When Br6Cs2Th (Fm-3m) is calculated with an optimally tuned hybrid with spin-orbit coupling, the calculated band-gap energy is 6.78 eV. When ordered ZnTe0.2Se0.8 (I-4m2) is calculated with G0W0 with spin-orbit coupling, the calculated band-gap energy is 2.15 eV.